Calculated properties

## Ba3PbS4O12 (Pm)
PBEsol results
energy of mixing from PbSO3 and BaSO3 in the Pnma structure: 2.697 meV/atom